Simulation summary

Crystal, Symmetry, System, Theory, Result
Al3In2AsSb4, "R3m, #160", -, PET-MAD-S 1.6 (machine-learned potential), mean atomic volume 30.3 Å³ per atom
Tl2CaMn2Te4, C2/m, -, r²SCAN, ΔH_f -0.82 eV atom⁻¹
Al2MoTi3, "P4/mmm, #123", -, GGA-PBEsol, mean atomic volume 15.7 Å³ per atom
Ag2AuPt, "R-3m, #166", -2.4% uniaxial strain along [0001], EAM (force field), mean atomic volume 15.9 Å³ per atom
V4N, "Pm-3m, #221", -, r²SCAN, mean atomic volume 12.0 Å³ per atom
Ag3Mo5, "C2/m, #12", -, PET-OMat-S (machine-learned potential), "G_VRH 32.26 GPa; polycrystalline Young's modulus (Hill) 91.26 GPa; Poisson's ratio (Voigt–Reuss–Hill average) 0.414; longitudinal sound velocity v_l (polycrystalline) 4.657 km s⁻¹; speed of sound (shear waves, polycrystal) 1.782 km s⁻¹; Debye temperature from elastic wave velocities 236.8 K"
Y4AuHg, P4/mmm, -, GGA-PBEsol, "elastic stiffness constant C33 62.46 GPa; elastic stiffness constant C44 31.93 GPa; Poisson's ratio (Voigt–Reuss–Hill average) 0.322; longitudinal sound velocity v_l (polycrystalline) 3.348 km s⁻¹; speed of sound (shear waves, polycrystal) 1.714 km s⁻¹; Debye temperature from elastic wave velocities 192.4 K"
Ca2NbBiO6, R3, -, MS2, hole eff. mass (directional harmonic avg.) 1.226 m_e